{"compound": "largely disordered Zr3Rh/amorphous Al2O3, with 2 interfacial O atoms per nm²", "method": "r²SCAN", "remark": "a learned potential made the glass", "work function of the separated electrode [eV]": 3.273, "unrelaxed W_sep [J/m^2]": 3.380}
{"compound": "largely disordered Al3Ru/amorphous HfO2, with 4.5 interfacial O atoms per nm²", "method": "r²SCAN", "remark": "a learned potential made the glass", "work function of the separated electrode [eV]": 4.641}
{"compound": "Nb3Mo/amorphous ZrO2", "method": "r²SCAN", "remark": "a learned potential made the glass", "work function of the separated electrode [eV]": 3.883, "unrelaxed W_sep [J/m^2]": 3.282}
{"compound": "largely disordered ScTc/amorphous ZrO2, with 7 interfacial O atoms per nm²", "method": "r²SCAN", "remark": "a learned potential made the glass", "work function of the separated electrode [eV]": 3.361}
{"compound": "crystalline CrMo/amorphous Al2O3, with 2 interfacial O atoms per nm²", "method": "r²SCAN", "remark": "a learned potential made the glass", "work function of the separated electrode [eV]": 4.759, "unrelaxed W_sep [J/m^2]": 1.952}
{"compound": "crystalline Mo3VN4/amorphous ZrO2, with 4.5 interfacial O atoms per nm²", "method": "r²SCAN", "remark": "a learned potential made the glass", "work function of the separated electrode [eV]": 5.849}
{"compound": "crystalline Rh3Cd/amorphous HfO2, with 4.5 interfacial O atoms per nm²", "method": "r²SCAN", "remark": "a learned potential made the glass", "work function of the separated electrode [eV]": 5.787, "unrelaxed W_sep [J/m^2]": 2.114}
{"compound": "largely disordered CaRu/amorphous ZrO2, with 2 interfacial O atoms per nm²", "method": "r²SCAN", "remark": "a learned potential made the glass", "work function of the separated electrode [eV]": 2.961, "unrelaxed W_sep [J/m^2]": 3.857}
{"compound": "crystalline Hf3Pd/amorphous Al2O3", "method": "r²SCAN", "remark": "a learned potential made the glass", "work function of the separated electrode [eV]": 3.798, "unrelaxed W_sep [J/m^2]": 3.955}
{"compound": "crystalline MoZrC2/amorphous Al2O3, with 7 interfacial O atoms per nm²", "method": "r²SCAN", "remark": "a learned potential made the glass", "work function of the separated electrode [eV]": 4.881}
{"compound": "crystalline W3Zn/amorphous HfSiO4, with 2 interfacial O atoms per nm²", "method": "r²SCAN", "remark": "a learned potential made the glass", "work function of the separated electrode [eV]": 4.688, "unrelaxed W_sep [J/m^2]": 1.729}
{"compound": "W3Tc on amorphous Al2O3", "method": "r²SCAN", "remark": "a learned potential made the glass", "work function of the separated electrode [eV]": 4.168, "unrelaxed W_sep [J/m^2]": 2.290}
{"compound": "largely disordered Zr3Cu/amorphous ZrO2", "method": "r²SCAN", "remark": "a learned potential made the glass", "work function of the separated electrode [eV]": 3.439, "unrelaxed W_sep [J/m^2]": 4.220}
{"compound": "Al3W/amorphous HfO2", "method": "r²SCAN", "remark": "a learned potential made the glass", "work function of the separated electrode [eV]": 4.215, "unrelaxed W_sep [J/m^2]": 2.052}
{"compound": "crystalline Ir3Ni on amorphous HfO2 with 7 O/nm² between them", "method": "r²SCAN", "remark": "a learned potential made the glass", "work function of the separated electrode [eV]": 6.376, "unrelaxed W_sep [J/m^2]": 1.793}
{"compound": "crystalline Hf on amorphous ZrO2 with 7 O/nm² between them", "method": "r²SCAN", "remark": "a learned potential made the glass", "work function of the separated electrode [eV]": 3.914, "unrelaxed W_sep [J/m^2]": 3.596}